Calculated properties

Crystal	Space group	System	Functional	Remark	Result
first intermediate in the aqueous cleavage of the Ge-O bond of GeCl2(OH)-OGeH3 (a cluster model of GeO2) by HF with H3O⁺	-	3 further explicit waters, etchant at 1 mol/L, its parts already together, associative path; at this point: adduct	ωB97M-V/SMD//B3LYP-D4	-	Ge-O WBO (bond to leaving group) 0.72; charge of the central Ge in Knizia's intrinsic atomic orbital scheme 1.49 e; q_IAO(leaving O) -0.88 e; Wiberg bond order of the new Ge–F bond 0.47
clean W(110)	-	MoCl5 adsorbed on a full inhibitor layer of butanoic acid (bound by nPrCOOH → C4H7O* + O* + ½ H2; 4.0 per nm²), less one molecule per cell,, 1.48 nm² cell	transition-state theory on rev-vdW-DF2//r2SCAN+rVV10	not checked against measurements; with estimated vibrations	Arrhenius E_des for intact molecular desorption at 400 °C 2.65 eV; base-10 logarithm of the rate constant for desorption of the intact molecule in s⁻¹ at 250 °C -6.9; base-10 logarithm of the rate constant for desorption of the intact molecule in s⁻¹ at 400 °C -1.2; base-10 logarithm of the rate constant for desorption of the intact molecule in s⁻¹ at 550 °C 2.4
Si2ON2	Cmc21	Sb on Si's site	DFT-HSE06	a charge may not be stable; an unsure finite-size correction; the carriers may be the host's own; the host's gap may be too narrow; this method missed its lab check	E(3-/5-) - E_VBM 6.46 eV; E_CBM - E(3-/5-) 0.13 eV
H interstitial in amorphous In-Zn-O (In:Zn = 5:1)	-	174-atom sample no. 7	HISS	a learned potential made the glass; not checked against measurements	level depth EC − ε(+1/-1) with each charge at its own most stable site (charge -1 limited to the hydride form) -0.98 eV; Ec − E(+1/-1), lowest-energy site for each charge state -0.89 eV
a-InGaZnO (In:Ga:Zn = 2:1:2)	-	11 O atoms (those within 4 Å of the defect) at an O vacancy (charge +2; the missing O was bonded to 2 In and 2 Zn; nearest metals Zn at 1.8 Å, In at 2.3 Å, Zn at 2.9 Å, In at 2.9 Å and Zn at 3.2 Å)	DFT-r2SCAN	not checked against measurements; a learned potential made the glass; without the cell's charged background, about 0.2 eV higher per unit of positive charge	average O 1s XPS binding-energy shift (initial-state approximation, referenced to the same atoms without the defect) 0.07 eV
gas-phase dissociative ionization e⁻ + Ru(C6H6)(cod) → Ru(cod) + C6H6⁺ + 2 e⁻	-	cod: 1,5-cyclooctadiene	B2GP-PLYP-D3(BJ)//ωB97X-D3(BJ)	not checked against measurements	thermochemical reaction threshold ΔE(0 K) 11.98 eV
gaseous RhH2Cl	-	name: chlorodihydridorhodium	ωB97M-V//ωB97X-D3(BJ)	a species has a lower, rearranged form; a ground state's spin is unsure	E(cation//rearranged cation) − E(cation//neutral) -0.38 eV
S at the asymmetric 82° grain boundary (-1 3 -2)/(-1 0 1) in C54 TiSi2	-	lowest arrangement found, 4.97 solute atoms per nm², with a the shortest axis and c the longest	RPBE	not checked against measurements; the solute changed the boundary's structure; a lower structure may exist	mean energy of segregation per solute atom from its most stable position in bulk TiSi2 (negative if exothermic) -3.00 eV
hydroxyl-covered α-Al2O3(0001) surface bearing 15.3 bridging OH groups nm⁻²	-	reaction O-H* + AlMe2(OiPr) → O-AlMe(OiPr)* + CH4 (first ligand exchange), 1.37 nm² cell	r2SCAN+rVV10	-	ΔZPE‡ (transition state minus adsorbed state) -0.09 eV; difference in zero-point energy between the transition state and the separated reactants -0.06 eV; ΔE_ZPE of adsorption, prior to reaction 0.03 eV; zero-point energy correction to the reaction energy from the separated reactants to the separated products -0.01 eV
HfO2 (polar orthorhombic, No. 29) doped with Al and Nb on 6.25% and 6.25% of the cation sites respectively	-	(001) film at 0% biaxial strain, one quasi-random Hf28Al2Nb2O64 cell	DFT-r2SCAN	not checked against measurements	calculated energy gap (counting any defect levels) 3.58 eV
CaRhSn2	Cmcm, no. 63	r2SCAN structure, axes a < c < b	DFT-r2SCAN	-	average Fermi velocity 6.83 ×10⁵ m/s
α-cristobalite SiO2(101) with 4.9 single silanols per nm²	-	C atom (in C4H13MoN2; bonded to 3 H and N; 1.8 Å above the adsorbate-free surface's top heavy atom; one of 2 alike) of the adsorbed product of the step O-Mo(NMe2)3* → O-MoH(NMe2)2* + MeN=CH2 (earlier: Mo(NMe2)4 binds at O-H and loses NMe2 as HNMe2), coverage 0.61 per nm²	r2SCAN+rVV10	not fully relaxed in its magnetic state; the product may have lower forms	smallest bonded C–H distance 1.09 Å; C-H bond length (max) 1.10 Å; C–N bond length 1.46 Å